Simulation summary

Crystal; Space group; Case; Functional; Remark; Result
amorphous In-Ga-Zn oxide (In:Ga:Zn = 2:1:1); -; "O atom (neighbours Zn at 2.00 Å (which has 3 O), In at 2.06 Å (5 O), In at 2.11 Å (5 O); 2.92 Å from the defect) at an O vacancy (charge 0; the missing O was bonded to 3 In and 1 Zn; nearest metals Zn at 1.8 Å, In at 1.9 Å, In at 2.1 Å, In at 2.2 Å and In at 3.6 Å)"; HSE06 ΔSCF on r2SCAN geometries; "not checked against measurements; a learned potential made the glass; includes a lasting rearrangement of the glass"; core-level O 1s binding-energy shift (relative to its element's mean in the defect-free film) -0.73 eV
amorphous In-Zn oxide (In:Zn = 2:1); -; O atom (neighbours In at 2.14 Å (which has 5 O), In at 2.19 Å (5 O), In at 2.24 Å (6 O), In at 2.28 Å (6 O)), defect-free, quenched sample 1; LAK ΔSCF on r2SCAN geometries; "not checked against measurements; a learned potential made the glass"; core-level O 1s binding-energy shift (relative to its element's mean in the defect-free film) 0.10 eV
low-density amorphous structure of InGaZnO4 at 4.75 grams per cubic centimetre; -; "O atom (neighbours Ga at 1.86 Å (which has 4 O), Zn at 1.99 Å (4 O), In at 2.13 Å (5 O); 1.7 Å from the defect) at an O vacancy (charge +2; the missing O was bonded to 1 In, 1 Ga and 1 Zn; nearest metals Zn at 2.0 Å, In at 2.3 Å, Ga at 2.9 Å, Zn at 3.2 Å and Ga at 3.3 Å)"; HSE06 ΔSCF on r2SCAN geometries; "not checked against measurements; a learned potential made the glass; without the cell's charged background, about 0.2 eV higher per unit of positive charge"; core-level O 1s binding-energy shift (relative to its element's mean in the defect-free film) 0.50 eV
Si2N2O; Cmc21; F on O's site next to O on N's site, charge 0, atom: O with 2 Si at 1.65 to 1.66 Å, part of the defect; HSE06 ΔSCF on r2SCAN geometries; such values missed their lab check; core-level O 1s binding-energy shift (relative to the perfect crystal) 0.54 eV
non-crystalline In–Ga–Zn oxide with [In]:[Ga]:[Zn] = 3:1:2; -; O atom (neighbours Zn at 1.90 Å (which has 4 O), In at 2.05 Å (5 O), In at 2.08 Å (6 O)), sample 7, generated by quenching, no defect introduced; HSE06 ΔSCF on r2SCAN geometries; "not checked against measurements; a learned potential made the glass"; core-level O 1s binding-energy shift (relative to its element's mean in the defect-free film) -0.23 eV
SiO2 on the polar faces of 4H-SiC; -; "O atom (bonded to 1 C at 1.45 Å and 1 Si at 1.62 Å with an angle of 126°; 0.6 Å into the amorphous SiO2 from the interface at the C face (000-1) of 4H-SiC) in a stack"; PBEsol ΔSCF on HSE06 geometries; "atoms' shifts narrowly missed their lab check; one small model of the interface"; "core-level O 1s binding-energy shift (relative to the mean line inside the amorphous SiO2) -0.33 eV; initial-state part of the O 1s shift (relative to the mean line inside the amorphous SiO2) 0.62 eV; final-state (screening) part of the O 1s shift (relative to the mean line inside the amorphous SiO2) -0.95 eV"
HfO2/SiO2/Si(001); -; "O atom (bonded to 2 Si at 1.63 to 1.64 Å with an angle of 158°; 2.6 Å from the defect's centre; 0.1 Å into the Si from the Si/SiO2 interface at the channel's upper face) at interstitial H (charge 0; spin moment 1 μB; 0.2 Å into the Si from the Si/SiO2 interface at the channel's upper face) in a stack"; PBEsol ΔSCF on HSE06 geometries; "atoms' shifts narrowly missed their lab check; one small model of the interface; the mean of any spin-split line; includes this model's interface dipole"; core-level O 1s binding-energy shift (relative to the mean line inside the amorphous SiO2 on the channel's upper face without the defect) -0.84 eV
monoclinic HfO2(010) between W(110) electrodes; -; "O atom (bonded to 3 Hf at 2.09 to 2.27 Å and 1 W at 2.15 Å; 2.1 Å into the monoclinic HfO2(010) from the electrode's outer plane) in a stack"; LAK ΔSCF on r2SCAN geometries; "atoms' shifts narrowly missed their lab check; one small model of the interface; the shift's zero is unsure by a few tenths of an eV"; core-level O 1s binding-energy shift (relative to the mean line 3 to 5.5 Å from the metal in the monoclinic HfO2(010)) 0.27 eV
non-crystalline In–Ga–Zn oxide with [In]:[Ga]:[Zn] = 4:2:3; -; O atom (neighbours In at 2.06 Å (which has 5 O), In at 2.17 Å (6 O), Zn at 2.17 Å (5 O), In at 2.18 Å (6 O)), sample 6, generated by quenching, no defect introduced; LAK ΔSCF on r2SCAN geometries; "not checked against measurements; a learned potential made the glass"; core-level O 1s binding-energy shift (relative to its element's mean in the defect-free film) -0.15 eV
Al2O3/SiO2/Si(001); -; "O atom (bonded to 1 Si at 1.65 Å and 2 Al at 1.79 to 2.00 Å; 0.1 Å into the amorphous Al2O3 from the SiO2/Al2O3 interface nearest the channel's upper face) in a stack"; HSE06 ΔSCF; "atoms' shifts narrowly missed their lab check; one small model of the interface; includes this model's interface dipole"; core-level O 1s binding-energy shift (relative to the mean line inside the amorphous SiO2 on the channel's upper face) 0.51 eV
amorphous Al2O3 bearing 7.2 OH groups per square nanometer; -; O atom (bonded to W) of intact adsorbed WOCl4, θ = 0.90 nm⁻²; HSE06 ΔSCF on r2SCAN+rVV10 geometries; "not checked against measurements; one small patch, and a learned potential made the glass; the surface is metastable, as it has a lower form; a bond of the surface opens; less sure, as electrons probably drifted into a level that the hole pulls down"; core-level O 1s binding-energy shift (relative to O bonded to W in gaseous WOCl4) -2.20 eV
a-Si3N4 with 4.3 NH2/nm² and 4.3 NH/nm²; -; O atom (bonded to Ru, and to Si of the surface) of intact adsorbed RuO4, θ = 0.86 nm⁻²; r2SCAN ΔSCF on r2SCAN+rVV10 geometries; "not checked against measurements; one small patch, and a learned potential made the glass; the surface is metastable, as it has a lower form; a bond of the surface opens; less sure, as electrons probably drifted into a level that the hole pulls down"; "core-level O 1s binding-energy shift (relative to O bonded to Ru in gaseous RuO4) -4.71 eV; final-state (screening) part of the O 1s shift (relative to O bonded to Ru in gaseous RuO4) -1.25 eV"
TiN(001)/m-HfO2(010)/TiN(001) (+3.7 O/nm²); -; "added O atom (bonded to 5 Ti at 2.10 to 2.24 Å; in the electrode's outer plane) at O on N's site (in the electrode's outer plane) in a stack"; PBEsol ΔSCF on r2SCAN geometries; "atoms' shifts narrowly missed their lab check; one small model of the interface; the shift's zero is unsure by a few tenths of an eV"; "core-level O 1s binding-energy shift (relative to the mean line 3 to 5.5 Å from the metal in the monoclinic HfO2(010) without the defect) -0.21 eV; initial-state part of the O 1s shift (relative to the mean line 3 to 5.5 Å from the metal in the monoclinic HfO2(010) without the defect) 0.78 eV; final-state (screening) part of the O 1s shift (relative to the mean line 3 to 5.5 Å from the metal in the monoclinic HfO2(010) without the defect) -0.99 eV"
non-crystalline In–Ga–Zn oxide with [In]:[Ga]:[Zn] = 2:1:3; -; "O atom (of a hydroxyl; neighbours Zn at 1.98 Å (which has 4 O), Zn at 2.00 Å (4 O), Zn at 2.09 Å (4 O); H at 1.022 Å; 1.02 Å from the defect) at interstitial H (charge +1; as a hydroxyl; nearest metals Zn at 2.3 Å, Zn at 2.3 Å, Zn at 2.7 Å, Zn at 2.7 Å and Ga at 2.8 Å)"; r2SCAN ΔSCF; "a learned potential made the glass; without the cell's charged background, about 0.2 eV higher per unit of positive charge"; core-level O 1s binding-energy shift (relative to its element's mean in the defect-free film) 0.92 eV
non-crystalline In–Ga–Zn oxide with [In]:[Ga]:[Zn] = 1:1:4; -; "O atom (of a hydroxyl; neighbours Zn at 2.16 Å (which has 5 O), In at 2.20 Å (6 O), In at 2.26 Å (6 O); H at 0.977 Å; 0.98 Å from the defect) at interstitial H (charge +1; as a hydroxyl; nearest metals Zn at 2.5 Å, Zn at 2.5 Å, In at 2.6 Å, Zn at 2.7 Å and In at 2.7 Å)"; HSE06 ΔSCF on r2SCAN geometries; "a learned potential made the glass; includes a lasting rearrangement of the glass; without the cell's charged background, about 0.2 eV higher per unit of positive charge"; core-level O 1s binding-energy shift (relative to its element's mean in the defect-free film) 1.48 eV
non-crystalline In–Ga–Zn oxide with [In]:[Ga]:[Zn] = 5:1:3; -; O atom (neighbours Zn at 1.98 Å (which has 6 O), In at 2.07 Å (6 O), In at 2.11 Å (6 O)), sample 1, generated by quenching, no defect introduced; r2SCAN ΔSCF; "not checked against measurements; a learned potential made the glass"; core-level O 1s binding-energy shift (relative to its element's mean in the defect-free film) -0.88 eV
orthorhombic Hf0.5Zr0.5O2 MIM structure (W(001) electrodes, O excess of 6.0 atoms/nm²); -; "O atom (bonded to 2 Hf at 2.06 to 2.21 Å and 2 Zr at 2.22 to 2.66 Å; 2.1 Å from the defect's centre; 4.0 Å into the orthorhombic Hf0.5Zr0.5O2 from the electrode's outer plane that the polarization points away from) at an O vacancy (3.9 Å into the orthorhombic Hf0.5Zr0.5O2 from the electrode's outer plane that the polarization points away from) in a stack"; LAK ΔSCF on r2SCAN geometries; "atoms' shifts narrowly missed their lab check; one small model of the interface; the stack has a lower, rebuilt form; includes a wider rearrangement of the stack"; core-level O 1s binding-energy shift (relative to the same atom without the defect) 0.53 eV
all-amorphous Al2O3-on-SiO2 stack; -; "O atom (bonded to 1 Si at 1.71 Å and 2 Al at 1.84 to 2.07 Å; 4.3 Å from the defect's centre; 0.9 Å into the amorphous Al2O3 from the interface) at an O vacancy (charge +2; 0.5 Å into the amorphous SiO2 from the interface) in a stack"; HSE06 ΔSCF; "atoms' shifts narrowly missed their lab check; one small model of the interface"; core-level O 1s binding-energy shift (relative to the same atom without the defect) 2.32 eV
clean (110) surface of RuAl; -; "O atom (bonded to C, and to Ru of the surface; one of 3 alike) of intact adsorbed dicobalt hexacarbonyl tert-butylacetylene, θ = 1.00 nm⁻²"; RPBE ΔSCF on r2SCAN+rVV10 geometries; "not checked against measurements; at best metastable, as a reacted form is lower"; core-level O 1s binding-energy shift (relative to O bonded to C in gaseous CCTBA, after adding the adsorbate-free surface's work function) -3.93 eV
a-InZnO (In:Zn = 1:3); -; O atom (neighbours Zn at 1.91 Å (which has 3 O), Zn at 2.01 Å (4 O), Zn at 2.08 Å (4 O), Zn at 2.11 Å (4 O), Zn at 2.47 Å (5 O)), sample 3, generated by quenching, no defect introduced; LAK ΔSCF on r2SCAN geometries; "not checked against measurements; a learned potential made the glass"; core-level O 1s binding-energy shift (relative to its element's mean in the defect-free film) -0.02 eV
TiN(111)/orthorhombic Hf0.5Zr0.5O2/TiN(111) stack with 5.6 additional O atoms per nm²; -; "O atom (bonded to 3 Ti at 2.21 to 2.28 Å and 2 Zr at 2.23 to 2.24 Å; 2.5 Å from the defect's centre; 1.4 Å outside the electrode's outer plane that the polarization points away from) at an O vacancy (3.8 Å into the orthorhombic Hf0.5Zr0.5O2 from the electrode's outer plane that the polarization points away from) in a stack"; PBEsol ΔSCF on r2SCAN geometries; "atoms' shifts narrowly missed their lab check; one small model of the interface; the oxide has a head-to-head domain wall; the shift's zero is unsure by a few tenths of an eV"; "core-level O 1s binding-energy shift (relative to the mean line 3 to 5.5 Å from the metal in the orthorhombic Hf0.5Zr0.5O2 without the defect) -0.06 eV; initial-state part of the O 1s shift (relative to the mean line 3 to 5.5 Å from the metal in the orthorhombic Hf0.5Zr0.5O2 without the defect) 0.50 eV; final-state (screening) part of the O 1s shift (relative to the mean line 3 to 5.5 Å from the metal in the orthorhombic Hf0.5Zr0.5O2 without the defect) -0.56 eV"
bare Ir(111) slab; -; O atom (bonded to 3 Ir of the surface) of reacted O3 (split into O2 (on Ir) and O (on Ir)), θ = 0.98 nm⁻²; r2SCAN ΔSCF on r2SCAN+rVV10 geometries; "not checked against measurements; other products may be lower"; "core-level O 1s binding-energy shift (relative to O bonded to O in gaseous O3, after adding the adsorbate-free surface's work function) -6.05 eV; initial-state part of the O 1s shift (relative to O bonded to O in gaseous O3, after adding the adsorbate-free surface's work function) -0.74 eV; final-state (screening) part of the O 1s shift (relative to O bonded to O in gaseous O3, after adding the adsorbate-free surface's work function) -5.31 eV"
(0001) GaN capped with Al2O3; -; "O atom (bonded to 2 Al at 1.81 to 1.90 Å and 1 Ga at 1.87 Å; 2.7 Å from the defect's centre; 0.8 Å into the amorphous Al2O3 from the interface at the Ga face (0001) of GaN) at an O vacancy (charge 0; 0.8 Å into the amorphous Al2O3 from the interface at the Ga face (0001) of GaN) in a stack"; HSE06 ΔSCF; "atoms' shifts narrowly missed their lab check; one small model of the interface; the glass has partly ordered"; core-level O 1s binding-energy shift (relative to the same atom without the defect) 0.12 eV
metal-insulator-metal stack (monoclinic HfO2(001), Ti3AlC(001) electrodes); -; "O atom (bonded to 2 Hf at 2.00 to 2.03 Å and 1 Ti at 2.15 Å; 2.9 Å from the defect's centre; 2.1 Å into the monoclinic HfO2(001) from the electrode's outer plane) at interstitial N (0.4 Å outside the electrode's outer plane) in a stack"; LAK ΔSCF on r2SCAN geometries; "atoms' shifts narrowly missed their lab check; one small model of the interface; the stack's own moments are left out; the shift's zero is unsure by a few tenths of an eV"; core-level O 1s binding-energy shift (relative to the mean line 3 to 5.5 Å from the metal in the monoclinic HfO2(001) without the defect) -0.89 eV
non-crystalline In–Ga–Zn oxide with [In]:[Ga]:[Zn] = 5:1:6; -; "O atom (neighbours Zn at 2.00 Å (which has 5 O), In at 2.16 Å (6 O), In at 2.20 Å (6 O), In at 2.21 Å (6 O); 3.61 Å from the defect) at an O vacancy holding one H (charge -1; as H on metal; the missing O was bonded to 4 In; nearest metals In at 1.7 Å, In at 2.2 Å, In at 2.3 Å, In at 2.6 Å and In at 3.7 Å)"; LAK ΔSCF on r2SCAN geometries; "not checked against measurements; a learned potential made the glass; it may ionize in a larger cell; metals trap two of the electrons, and in HSE06 such forms are almost never as stable as charge +1; without the cell's charged background, about 0.2 eV higher per unit of positive charge"; core-level O 1s binding-energy shift (relative to its element's mean in the defect-free film) -0.57 eV
all-amorphous HfO2-on-InGaZnO4 stack; -; "O atom (bonded to 1 Al at 1.82 Å, 1 Ga at 1.90 Å and 1 In at 2.27 Å; bonded to the added Al; 6.5 Å into the amorphous InGaZnO4 from the interface) at Al on Ga's site with added H (charge +1; 6.1 Å into the amorphous InGaZnO4 from the interface) in a stack"; r2SCAN ΔSCF on HSE06 geometries; "atoms' shifts narrowly missed their lab check; one small model of the interface"; core-level O 1s binding-energy shift (relative to the same atom without the defect) 0.44 eV
SiO2/Si0.5Ge0.5(001) stack (unstrained substrate); -; "O atom (bonded to 2 Si at 1.60 to 1.63 Å with an angle of 135°; 3.4 Å from the defect's centre; 1.6 Å into the amorphous SiO2 from the interface) at a Ge dangling bond (backed by two Si and one Ge) (charge 0; spin moment 1 μB; 0.5 Å into the Si0.5Ge0.5 from the interface) in a stack"; HSE06 ΔSCF; "atoms' shifts narrowly missed their lab check; one small model of the interface; the alloy is an ordered stand-in; the mean of any spin-split line"; core-level O 1s binding-energy shift (relative to the mean line inside the amorphous SiO2 without the defect) -0.82 eV
bare Al(111); -; O atom (bonded to 3 Al of the surface) of the adsorbed product of the step MoO2Cl2 → MoOCl2* + O*, coverage 0.91 per nm²; RPBE ΔSCF on r2SCAN+rVV10 geometries; "not checked against measurements; the product may have lower forms"; core-level O 1s binding-energy shift (relative to O bonded to Mo in gaseous MoO2Cl2, after adding the adsorbate-free surface's work function) -3.34 eV
Al2O3 on In-terminated InAs(001); -; "O atom (bonded to 4 Al at 1.76 to 2.21 Å; 3.1 Å into the amorphous Al2O3 from the interface) in a stack"; HSE06 ΔSCF; "atoms' shifts narrowly missed their lab check; one small model of the interface"; core-level O 1s binding-energy shift (relative to the mean line inside the amorphous Al2O3) 0.56 eV
Ru(0001) with 1 ML of H in fcc sites; -; "O atom (bonded to Ru; one of 2 alike) of intact adsorbed RuO4, θ = 0.99 nm⁻²"; RPBE ΔSCF on r2SCAN+rVV10 geometries; "not checked against measurements; at best metastable, as a reacted form is lower; a charge-transfer final state, so the main line may lie higher"; core-level O 1s binding-energy shift (relative to O bonded to Ru in gaseous RuO4, after adding the adsorbate-free surface's work function) -4.98 eV
non-crystalline In–Ga–Zn oxide with [In]:[Ga]:[Zn] = 1:3:6; -; "O atom (of a hydroxyl; neighbours Zn at 1.96 Å (which has 4 O), Zn at 1.96 Å (5 O); H at 0.974 Å; 0.97 Å from the defect) at interstitial H (charge -1; as a hydroxyl; nearest metals Zn at 2.4 Å, Zn at 2.4 Å, Zn at 2.6 Å, Zn at 2.7 Å and In at 2.7 Å)"; LAK ΔSCF on r2SCAN geometries; "a learned potential made the glass; it may ionize in a larger cell; metals trap two of the electrons, and in HSE06 such forms are almost never as stable as charge +1; without the cell's charged background, about 0.2 eV higher per unit of positive charge"; core-level O 1s binding-energy shift (relative to its element's mean in the defect-free film) 0.90 eV
a-GaZnO (Ga:Zn = 5:1); -; "O atom (neighbours Ga at 1.84 Å (which has 4 O), Ga at 1.88 Å (4 O), Ga at 1.90 Å (5 O); 2.46 Å from the defect) at interstitial H (charge -1; as H on metal; nearest metals Ga at 1.6 Å, Ga at 2.1 Å, Ga at 3.0 Å, Ga at 3.1 Å and Zn at 3.3 Å)"; HSE06 ΔSCF on r2SCAN geometries; "not checked against measurements; a learned potential made the glass; usually not the lowest form at this charge; includes a lasting rearrangement of the glass; without the cell's charged background, about 0.2 eV higher per unit of positive charge"; core-level O 1s binding-energy shift (relative to its element's mean in the defect-free film) -0.20 eV